GaMnInF<sub>6</sub> in P312, no. 149, +1.5% biaxial strain in the (0001) plane / evGW0@r2SCAN / calculated band gap 6.85 eV
Si6CSn3Ge2 in C2 / DFT-LDA / calculated band gap 0.00 eV
C<sub>2</sub>H<sub>3</sub>AgClN in P2<sub>1</sub>/m, no. 11, at 6 GPa / PET-OMat-S+D3(BJ) (machine-learned potential) / V/N 10.5 Å³ per atom
GaIn<sub>2</sub>PSb<sub>2</sub> in P-4m2, no. 115 / GGA-PBEsol / calculated band gap 0.00 eV
AlGa<sub>3</sub>Sr in I4mm, no. 107 / HISS / average DOS within approximately ±0.2 eV of the Fermi level 0.162 states/eV per atom
GaPdRuZr in F-43m, no. 216 / GGA-PBEsol (remark: without LO-TO splitting) / highest optical phonon frequency at Γ 201 cm^-1
La4RuAu in Cmmm / HSEsol / average DOS within approximately ±0.2 eV of the Fermi level 0.979 states/eV per atom
AuKSe in Cmcm, no. 63 / optB86b-vdW / enthalpy of formation -0.72 eV/atom
Mg<sub>2</sub>Ti in P6/mmm, no. 191 / BEEF-vdW / bulk modulus B 57 GPa
Fe<sub>2</sub>BaSb<sub>2</sub> in I4/mmm, no. 139 / TM (remark: not the ground state) / enthalpy of formation -0.25 eV/atom
TiKCsF<sub>6</sub> in P312, no. 149 / MS-PBEl (remark: doubtful) / direction-averaged hole mass m<sub>h</sub> (harmonic mean) 5.985 m_0
Zr<sub>4</sub>BN<sub>3</sub> in Pm-3m, no. 221 / DFT-LDA / average DOS within approximately ±0.2 eV of the Fermi level 0.318 states/eV per atom
BaS<sub>2</sub> (barium disulfide) in Immm, no. 71 / HSE / lattice parameter a 5.390 Å / lattice parameter b 5.613 Å / c 6.046 Å / theoretical density 3.658 g/cc / average nearest-neighbor distance ⟨d<sub>NN</sub>⟩ 2.460 Å / d<sub>min</sub>(S–first shell) 2.091 Å [measured: BaS2 (YbS2 type, C2/c): density 3.84 g/cm³ (single crystal, X-ray density, X-ray diffraction)]
HgMgO<sub>2</sub> in C2/c, no. 15 / r²SCAN (remark: without LO-TO splitting) / highest optical phonon frequency at Γ 639 cm^-1
Cu<sub>2</sub>Ca<sub>2</sub>PAs in P-6m2, no. 187, -1.6% uniaxial strain along [1-100] / MACE-MPA-0 (machine-learned potential) / lowest zone-centre optic mode frequency (negative when imaginary) 82.10 cm^-1
CdPb<sub>2</sub>I<sub>6</sub> in P-31m, no. 162 / SCAN+rVV10 / direction-averaged hole mass m<sub>h</sub> (harmonic mean) 0.683 m_0
LuHfGe4 in Pm / mBEEF / average DOS within approximately ±0.2 eV of the Fermi level 0.274 states/eV per atom
Au<sub>2</sub>Ca<sub>2</sub>AsP in P3m1, no. 156, +3.6% shear strain between [0001] and [11-20] / r²SCAN (remark: doubtful) / total energy per atom referenced to zero strain 2.329 meV/atom / τ<sub>shear</sub> 0.960 GPa
PbO in P63/mmc / r²SCAN / lowest zone-centre optic mode frequency (negative when imaginary) -162.8 cm^-1
Cu<sub>2</sub>AgPt in Cmmm, no. 65 / OFR2 / V/N 13.6 Å³ per atom
Ta3W2V in P4/mmm / LDA (VWN) / average DOS within approximately ±0.2 eV of the Fermi level 1.067 states/eV per atom
InAlCl6 in C2, +1% biaxial strain in the (001) plane, other dimensions held / r2SCAN+D3(BJ) (remark: without LO-TO splitting) / highest optical phonon frequency at Γ 369 cm^-1
BiSbOSe<sub>2</sub> in Cmc2<sub>1</sub>, no. 36 / r²SCAN / electron band mass 0.37 m_0
Ge<sub>5</sub>SiN<sub>8</sub> in F-43m, no. 216, +0.75% biaxial strain in the (111) plane / HSE / calculated E<sub>g</sub>^dir 3.182 eV
CrY<sub>2</sub>N in R-3m, no. 166, +3% biaxial strain in the (0001) plane, other dimensions held / HSE / calculated band gap 0.00 eV
Os<sub>2</sub>Ca<sub>2</sub>Ge<sub>2</sub>C in C2/m, no. 12 / r²SCAN / theoretical density 8.069 g/cc / average nearest-neighbor distance ⟨d<sub>NN</sub>⟩ 2.276 Å / lattice parameter a 11.07 Å / lattice parameter b 4.139 Å / c 7.146 Å / conventional unit cell angle β 129.0 deg
WMoGa<sub>2</sub>O<sub>8</sub>F<sub>2</sub> in P-4m2, no. 115, +1.6% uniaxial strain along [100], other dimensions held / PET-OMat-S+D3(BJ) (machine-learned potential) (remark: without LO-TO splitting) / highest optical phonon frequency at Γ 950 cm^-1
Sr<sub>4</sub>Ba in R-3m, no. 166 / GGA-PBEsol / V/N 52.5 Å³ per atom
MgTiO<sub>3</sub> (magnesium titanium trioxide) in C2/m, no. 12 / optB86b-vdW / calculated E<sub>g</sub>^dir 3.929 eV [measured: MgTiO3 (R-3): band gap 3.7 eV (298 K)]
Ta3Nb5 in P4/mmm / mBEEF / V/N 17.4 Å³ per atom
TiHfGe<sub>4</sub> in Amm2, no. 38, -2.4% biaxial strain in the (001) plane / r²SCAN / lowest zone-centre optic mode frequency (negative when imaginary) 94.89 cm^-1
Hg<sub>2</sub>Ge<sub>2</sub>P<sub>3</sub>Bi in C2, no. 5 / PET-MAD-S 1.6 (machine-learned potential) / bulk modulus B 61 GPa